{"compound": "cyclo[CH2CH2CH2CH2CHCH]* ⟶ cyclo[CH2CH2CH2CHCHCH]* + H* on Al3Ti(110) with Al termination", "method": "r2SCAN+rVV10//rev-vdW-DF2", "remark": "not checked against measurements", "reaction energy E_rxn, non-interacting separate adsorbates [eV]": 0.18}
{"compound": "amorphous HfO2", "system": "one He atom, at one cell's bottleneck, in a ring of 5 Hf and 5 O atoms, centred 0.93 Å from the nearest atom of the undisturbed glass, closest contact He to Hf 1.95 Å", "method": "r2SCAN on r2SCAN+rVV10 geometries", "remark": "not checked against measurements; a learned potential made the glass; bonds of the glass change", "permeation activation energy EP (maximum along the most favorable pathway through the glass, measured from the free gas) [eV]": 1.31, "migration energy Em (deepest site to the peak of the lowest-barrier path across the glass) [eV]": 1.03}
{"compound": "C in place of one Ti atom 5.1 Å below the Si/Ti-terminated Ti5Si3(0001) surface", "system": "C relaxes off the site", "method": "RPBE on rescaled rev-vdW-DF2 geometries", "remark": "the same calculation in rev-vdW-DF2 missed its lab check on pure metals", "ΔE for host + CH4(g) → host with C in place of one Ti + 2 H2(g) + Ti(s) [eV]": 3.68}
{"compound": "isolated neutral Hg–Pb atom pair", "system": "lowest-energy electronic solution found, vs. two non-interacting atoms", "method": "scalar-relativistic PBE0", "remark": "not checked against measurements", "E_int at R = 0.45 Å [eV]": 8443.5, "E_int at R = 0.5 Å [eV]": 5904.0, "E_int at R = 0.6 Å [eV]": 3145.2, "E_int at R = 0.7 Å [eV]": 1799.5, "E_int at R = 0.8 Å [eV]": 1069.5, "E_int at R = 0.9 Å [eV]": 657.4}
{"compound": "BHCl2 adsorbed on Co(0001)", "method": "optB88-vdW//rev-vdW-DF2", "remark": "the same calculation in rev-vdW-DF2 missed its lab check on binding energies", "harmonic ΔG_ads at 200 °C, 10 Pa [eV]": -0.30, "harmonic ΔG_ads at 300 °C, 10 Pa [eV]": -0.05, "harmonic ΔG_ads at 400 °C, 10 Pa [eV]": 0.21}
{"compound": "gas-phase ion-pair formation e⁻ + SiH(NMe2) → Si(NMe2)⁺ + H⁻ + e⁻", "method": "CCSD(T)//ωB97X-D3(BJ)", "remark": "not checked against measurements", "thermochemical reaction threshold ΔE(0 K) [eV]": 8.90}
{"compound": "RuO4 on amorphous SiO2 with 4.1 Si-CH3 groups/nm²", "system": "associative (non-dissociative) adsorption at 0.69 nm⁻²", "method": "r2SCAN+rVV10", "remark": "not checked against measurements; one small patch, and a learned potential made the glass; at best metastable, as a reacted form is lower in r2SCAN+rVV10", "adsorption energy E_ads (negative = exothermic) [eV]": -0.55}
{"compound": "system of two uncharged Bi atoms in free space", "system": "lowest-energy state found, zero impact parameter, as a function of c.m. collision energy", "method": "scalar-relativistic MP2", "remark": "not checked against measurements; lacks spin-orbit coupling, which matters here", "r_min(E = 1 eV) [Å]": 2.134, "r_min(E = 3 eV) [Å]": 2.049, "r_min(E = 10 eV) [Å]": 1.872, "r_min(E = 30 eV) [Å]": 1.641, "r_min(E = 100 eV) [Å]": 1.356}
{"compound": "an isolated pair of neutral C and Fe atoms", "system": "lowest electronic state found, head-on collision, by centre-of-mass energy", "method": "scalar-relativistic PBE0", "remark": "not checked against measurements", "r_min(E = 1000 eV) [Å]": 0.3349, "r_min(E = 3000 eV) [Å]": 0.2075}
{"compound": "pristine Ru(0001)", "system": "C atom (in C12H13Ru; bonded to H, 2 C and Ru; C-C 1.42 to 1.46 Å, C-Ru 2.39 Å; one of 6 alike) of reacted (benzene)(1,3-cyclohexadiene)ruthenium (split into C12H13Ru (on Ru) and H (on Ru)), surface coverage 0.99 nm⁻²", "method": "RPBE ΔSCF on r2SCAN+rVV10 geometries", "remark": "not checked against measurements; other products may be lower", "core-level C 1s binding-energy shift (relative to C bonded to H, 2 C and Ru in gaseous Ru(C6H6)(chd), 1.41, 1.42 and 2.24 Å from its heavy neighbours, after adding the adsorbate-free surface's work function) [eV]": -1.11}
{"compound": "ionizing electron–Se(CF3)2 collision producing Se(CF3) + CF3⁺ + 2e in the gas phase", "method": "r2SCAN-D4//ωB97X-D3(BJ)", "remark": "not checked against measurements", "thermochemical reaction threshold ΔE(0 K) [eV]": 11.69}
{"compound": "gas-phase reaction GaMe2(OiPr) + H2O → GaMe(OH)(OiPr) + CH4", "method": "transition-state theory on ωB97M(2)//PBE0-D3(BJ)", "remark": "not checked against measurements; the barrier from the reactants' complex may be much higher", "log10 k_eff (s⁻¹) per molecule at 100 Pa co-reactant pressure and 200 °C": -5.5, "log10 k_eff (s⁻¹) per molecule at 100 Pa co-reactant pressure and 300 °C": -4.2, "log10 k_eff (s⁻¹) per molecule at 100 Pa co-reactant pressure and 400 °C": -3.2}
{"compound": "a-InGaZnO4 cooled at a rate of 270 × 10¹² K/s", "system": "In atom (neighbours O at 2.06, 2.11, 2.11, 2.17 and 2.20 Å; H at 2.06 Å; nearest metal Zn at 3.17 Å; 2.06 Å from the defect) at interstitial H (charge 0; as H on metal; nearest metals Zn at 1.7 Å, In at 2.1 Å, Ga at 2.7 Å, Zn at 2.8 Å and Ga at 3.0 Å)", "method": "r2SCAN", "remark": "a learned potential made the glass; the structure isn't a minimum in HSE06; this method's Ga and In couplings were 30 to 70% too small in two measured radicals; the isotropic part lacks core polarization; this form is never the stable one in HSE06", "isotropic hyperfine interaction with the indium-115 nucleus [MHz]": -234, "smallest-magnitude eigenvalue of the In-115 hyperfine matrix [MHz]": -209, "principal value of A(¹¹⁵In) with the second-largest magnitude [MHz]": -243, "strongest principal hyperfine coupling to the indium-115 nucleus [MHz]": -250}
{"compound": "amorphous In-Ga-Zn oxide (In:Ga:Zn = 1:3:2)", "system": "O atom (neighbours Ga at 1.86 Å (which has 3 O), Ga at 1.91 Å (4 O), In at 2.11 Å (5 O); 2.32 Å from the defect) at an O vacancy (charge +1; the missing O was bonded to 1 In, 1 Ga and 1 Zn; nearest metals Ga at 1.7 Å, Zn at 2.0 Å, In at 2.5 Å, Ga at 3.1 Å and In at 3.5 Å)", "method": "LAK on r2SCAN geometries", "remark": "a learned potential made the glass; this form is never the stable one in HSE06", "integrated s spin density within the atom's PAW sphere [electrons]": 0.007, "p-orbital spin population in the atom's PAW sphere [electrons]": 0.050}
{"compound": "amorphous Ta2O5 with 4.7 OH/nm²", "system": "reaction O-H* + MoCl5 → O-MoCl4* + HCl at a full inhibitor layer of bis(dimethylamino)dimethylsilane (bound by SiMe2(NMe2)2 + H* → SiC4H12N* + C2H7N; 3.1 per nm²), less one molecule per cell,, cell footprint 1.27 nm²", "method": "HSE06-D3(BJ)//r2SCAN+rVV10", "remark": "not checked against measurements; an unconfirmed saddle; one patch of a glass that a learned potential made; other bonds change too; the adsorbed precursor is ionized, so this holds only at about one per cell; the slab has a lower form", "activation energy from the adsorbed state [eV]": 0.26}
{"compound": "gaseous MoCpCl(CO)2", "system": "name: dicarbonylchloro(cyclopentadienyl)molybdenum", "method": "ωB97M-V//ωB97X-D3(BJ)", "remark": "not checked against measurements; spin-contaminated", "first VDE of the corresponding monoanion [eV]": 2.37}
{"compound": "cubic diamond (C)", "system": "substitutional N (NC), charge -1, atom: C with 1 N at 1.44 Å and 3 C at 1.52 to 1.56 Å, 1.4 Å from the defect", "method": "PBEsol ΔSCF on r2SCAN geometries", "remark": "such values missed their lab check", "binding-energy shift of the C 1s photoemission peak from its position in the defect-free material [eV]": 0.03}
{"compound": "ScF3(100) at its fivefold site", "system": "reaction ScCl2* + F* + SiCl4(g) → ScCl3* + SiFCl3(g) at a top Sc atom (originally bonded to 5 F), simulation cell with a 1.62 nm² cross-section parallel to the surface", "method": "rev-vdW-DF2//r2SCAN+rVV10", "remark": "not checked against measurements; a state may be metastable", "reaction energy for uptake of the ligand [eV]": -0.03}
{"compound": "amorphous Si40O70 (SiOₓ, x = 1.75)", "system": "reaction Si-Si + H2O → Si-OH + H-Si of one molecule with one Si-Si bond, at one 2.29 Å bond picked for a low transition state and as typical, with the attacked Si bonded to 3 O and 1 Si, and the leaving Si to 3 O and 1 Si at angles of 100°, 109° and 120° to the bond", "method": "PBE0-D3(BJ) on r2SCAN+rVV10 geometries", "remark": "the same calculation in r2SCAN+rVV10 missed its lab check on reaction energies; the glass is a bond-switching model", "ΔE_rxn (vs. free molecule + empty glass, negative = favourable) [eV]": 0.34}
{"compound": "the gas-phase dissociation FeCpEt(CO)⁺ → FeEt(CO)⁺ (rearranged) + Cp", "method": "ωB97M-V//ωB97X-D3(BJ)", "remark": "not checked against measurements; a ground state's spin is unsure; spin-contaminated", "dissociation energy (T = 0 K) [eV]": 3.43}
{"compound": "Rh", "space_group": "Fm-3m, #225", "system": "unsupported 1.1-nm-thick nanosheet with (111) faces, made, slab of 5 atomic layers, ordered H adlayer (8 atoms/nm²) on the top surface, 300 K, transport along [1-21]", "method": "PBEsol on rescaled r2SCAN geometries", "remark": "not checked against measurements; functionals differ widely on its moments", "ballistic conductance per unit width G/W [G₀/nm]": 24.1, "ballistic electrical conductance divided by cross-section area [×10¹⁵ S/m²]": 1.71, "ballistic G/A as a fraction of the bulk value": 0.738, "relative conductivity σ/σ_bulk (constant-τ approximation, same τ for both)": 0.571, "ballistic conductance normalised by that of the bare film for the same transport direction": 0.921}
{"compound": "amorphous In-Ga-Zn oxide (In:Ga:Zn = 5:1:6)", "system": "metal with a share of the trapped electrons at an O vacancy (charge 0)", "method": "HSE06 ΔSCF on r2SCAN geometries", "remark": "not checked against measurements; a learned potential made the glass; some sites may ionize in a larger cell; some sites include a lasting rearrangement of the glass", "mean Ga 2p core-level binding-energy shift over 6 Ga sites (relative to the Ga mean in the defect-free film) [eV]": -0.56, "Ga 2p BE shift vs. the defect-free film's Ga mean (lowest of 6 Ga sites) [eV]": -1.03, "highest gallium 2p binding-energy shift among the 6 sites occupied by gallium, with that element's mean in the defect-free film taken as zero [eV]": -0.36, "1σ width of the Ga 2p core-level shift (CLS) distribution for the 6 sites where that species is Ga [eV]": 0.25, "mean In 3d core-level binding-energy shift over 15 In sites (relative to the In mean in the defect-free film) [eV]": -0.34, "In 3d BE shift vs. the defect-free film's In mean (lowest of 15 In sites) [eV]": -0.91}
{"compound": "Mo2CoB2", "space_group": "Immm, #71", "method": "HSE06", "remark": "not checked against measurements; this method has a lower state, which isn't used", "ballistic-limit conductance per cross-sectional area, current crossing the (001) plane [×10¹⁵ S/m²]": 0.562, "ballistic-limit conductance per cross-sectional area, current crossing the (100) plane [×10¹⁵ S/m²]": 0.693, "ballistic-limit conductance per cross-sectional area, current crossing the (010) plane [×10¹⁵ S/m²]": 0.902, "ballistic-limit conductance per cross-sectional area, current crossing the (110) plane [×10¹⁵ S/m²]": 0.749, "ballistic-limit conductance per cross-sectional area, current crossing the (101) plane [×10¹⁵ S/m²]": 0.681, "ballistic-limit conductance per cross-sectional area, current crossing the (011) plane [×10¹⁵ S/m²]": 0.814}
{"compound": "Al in place of Hf paired with a vacancy of O at the 180° domain wall on (100) in polar orthorhombic (Pca21) HfO2", "system": "with the tetragonal pattern kept and the polar layers in register, charge +1, defect at (0, 0, 0) and (0.25, -0.25, -0.25) of the non-polar parent's cell, 3-fold O site, one defect per 51 Å² of wall, wall moving with oxygen staying in its cation tetrahedron", "method": "HSE06 on r2SCAN+rVV10 geometries", "remark": "not checked against measurements; the wall slides freely from some places; the fixed cell favours places midway through a step; depends on the cell's width; uncorrected for its images' field, which can attract the wall", "ΔE_barrier for the DW to pass the defect, overall, easier direction [eV]": 0.556, "overall barrier to wall passage through the defect, higher-barrier direction [eV]": 1.124}
{"compound": "amorphous In-Ga-Zn-O (In:Ga:Zn = 1:1:4)", "system": "O atom (bonded to 2 Ga and 1 Zn; 2.77 Å from the defect) at an O vacancy holding two H (charge +2; as one H on metal and a hydroxyl; the missing O was bonded to 1 Ga and 2 Zn; nearest metals Ga at 1.8 Å, Zn at 1.9 Å, Zn at 2.9 Å, Ga at 3.3 Å and Zn at 3.4 Å)", "method": "r2SCAN", "remark": "such values missed their lab check; a learned potential made the glass", "¹⁷O NMR quadrupolar coupling parameter C_Q [MHz]": 5.01, "asymmetry ηQ of the quadrupole coupling tensor": 0.05}
{"compound": "transfer of Ta4F20 from the crystal to the gas phase", "system": "molecular crystal in the C2/m structure, primitive cell of 1 formula unit", "method": "r2SCAN-D4//rev-vdW-DF2", "remark": "the same calculation in rev-vdW-DF2 missed its lab check on differences between like compounds", "ΔE_sub (static, no vibrations) [kJ/mol]": 129.8, "ΔH_subl at T = 298 K [kJ/mol]": 124.9, "D4 term of the sublimation energy excluding zero-point and thermal effects [kJ/mol]": 52.2}
{"compound": "4H-SiC", "space_group": "P6_3mc, #186", "system": "H at an interstitial site next to Al on the Si site (H_i–Al_Si), 4H polytype, charge -1, spin 1/2, on the quasi-cubic site of Si, about Cs symmetry, nucleus: Si with 4 C at 1.87 to 1.91 Å and 1 H at 1.94 Å, 1.94 Å from the atom with the most spin, mean of 2 alike", "method": "HSE06", "remark": "this charge is never the stable one; the isotropic part lacks core polarization", "Fermi-contact hyperfine coupling a for silicon-29 [MHz]": -30.8, "anisotropic ²⁹Si hyperfine constant b (A∥ = a + 2b) [MHz]": 0.56}
{"compound": "TaAs", "space_group": "I4_1md, #109", "system": "unsupported 1.12-nm-thick nanosheet with (112) faces, made, thickness: 10 atomic layers, faces: nonequivalent, top termination: Ta, T: 300 K, current direction: [1-10], projection: atomic spheres", "method": "r2SCAN", "remark": "magnetic here, unlike the bulk, perhaps spuriously; functionals differ widely on its moments; very sensitive to the Fermi level", "fraction of the ballistic conductance carried by layer 1 from the top (Ta) [%]": 30.9, "fraction of the ballistic conductance carried by layer 2 from the top (As) [%]": 2.7, "fraction of the ballistic conductance carried by layer 3 from the top (Ta) [%]": 12.7, "fraction of the ballistic conductance carried by layer 4 from the top (As) [%]": 2.0, "fraction of the ballistic conductance carried by layer 5 from the top (Ta) [%]": 10.0, "fraction of the ballistic conductance carried by layer 6 from the top (As) [%]": 1.9}
{"compound": "the transition state of the gas-phase reaction MoOF4 + Si(NH2)4 → Mo(OSi(NH2)3)(NH2)F4", "system": "singlet path; second reactant: a molecular model of an amino group; surface modeled: silicon nitride", "method": "ωB97X-V", "modulus of the imaginary frequency ω‡ [cm-1]": 218, "q_Hirshfeld (first reactant fragment) [e]": -0.12}
{"compound": "layered hexagonal AlN alloyed with In (16.7% of the cation sublattice), flat layers imposed", "system": "wz (0001) in-plane lattice, ε∥ = -1%, 1 SQS, Al40In8N48", "method": "HSE06 on r2SCAN+rVV10 geometries", "remark": "not checked against measurements", "valence band maximum relative to that of the wurtzite film, aligned at the anions [eV]": 0.98, "CBM relative to the wurtzite film's CBM (anion-aligned) [eV]": 0.48}
{"compound": "hafnium replacing one host atom in the outermost plane of the iridium (111) surface", "method": "BEEF-vdW on rescaled rev-vdW-DF2 geometries", "remark": "the same calculation in rev-vdW-DF2 missed its lab check on pure metals", "Hf_Ir defect formation energy with chemical potentials from solid Hf and solid Ir [eV]": -2.67, "energy change on moving the impurity to this site from an equivalent site 4.4 Å below the surface [eV]": -0.23}
{"compound": "H-covered Si(001)-2×1, strained by −1.5% in its plane", "system": "reaction H* + H* → H2(g) (recombinative desorption) at the two atoms of one dimer (Si-H and Si-H), cell cross-section 2.29 nm² parallel to the surface", "method": "ωB97M-V//r2SCAN+rVV10 with a CCSD(T) cluster correction", "remark": "r2SCAN+rVV10 missed its lab check on barriers", "activation energy [eV]": 2.94, "backward barrier from the adsorbed products [eV]": 0.72}